Calculations on Ga2CS in I-42d with WC yield a volume of 16.1 Å3/atom.
With OFR2, we obtain for Sn4SSe3 in R-3m (-3.6% uniaxial strain along [1-100]) a volume of 25.4 Å3/atom.
With rVV10, we obtain for PTeS2 in P1 a volume of 29.1 Å3/atom.
Calculations on PbHg3S4 in I-42m with r2SCAN yield a volume of 28.2 Å3/atom.